Simulation summary

* triclinic FrSnTe$_3$ in P$\bar{1}$: PET-MAD-S 1.6 (machine-learned potential) energy of formation -0.6 eV per atom
* orthorhombic ZrMo$_2$B$_4$ in Immm: mBEEF (remark: doubtful: it includes the strain energy of another functional's geometry) energy of formation -0.6 eV per atom
* tetragonal ScZn$_2$Ga$_2$ in I4/mmm: WC (remark: doubtful: it includes the strain energy of another functional's geometry) energy of formation -0.3 eV per atom
* hexagonal RuSn$_8$ in P$\bar{6}$2m: HSE06 energy of formation 0.0 eV per atom
* monoclinic In$_8$Te$_2$Se$_3$S$_3$ in Cm, sheet, 1L: rVV10 energy of formation -0.4 eV per atom
* monoclinic LaCoC in P2$_1$/c: LDA (remark: doubtful: it includes the strain energy of another functional's geometry) energy of formation -0.2 eV per atom
* monoclinic Zr$_3$TiN in C2/m: PBEsol energy of formation -0.8 eV per atom
* monoclinic BaSrIn$_4$O$_8$ in Pm: SevenNet-0 (machine-learned potential) energy of formation -1.9 eV per atom
* trigonal BaAl$_2$Ti$_2$O$_8$ in P$\bar{3}$: HSE06 energy of formation -3.2 eV per atom
* rhombohedral Sb$_4$SiSe$_2$S$_6$ in R3m: MACE-MPA-0 (machine-learned potential) energy of formation -0.3 eV per atom
* orthorhombic PtNi$_4$CuAl$_4$ in Amm2: HSE06 (remark: doubtful: it includes the strain energy of another functional's geometry) energy of formation -0.6 eV per atom
* Ti3NbCo4Cu2 in Amm2: vdW-DF2 (remark: doubtful: it includes the strain energy of another functional's geometry) energy of formation -0.1 eV per atom
* orthorhombic Co$_2$Ni$_2$GeSi$_3$ in Fmm2: r2SCAN (remark: doubtful: it includes the strain energy of another functional's geometry) energy of formation -0.3 eV per atom
* Ti5SiCN3 in Imm2: PET-MAD-S 1.6 (machine-learned potential) energy of formation -1.3 eV per atom
* AuAsO4 in C2/c: HSE06 energy of formation -0.7 eV per atom
* full-Heusler MnRu$_2$Sn: HSE06 (remark: not the ground state; doubtful: it includes the strain energy of another functional's geometry) energy of formation -0.3 eV per atom